V5ZnGa4 [P4/mmm, No. 123] by r²SCAN → calculated density 6.98 g/cm3, decomposition energy (negative if stable) -7 meV atom⁻¹, cohesive energy E_c 3.90 eV per atom, DOS at E_F 0.42 per eV per atom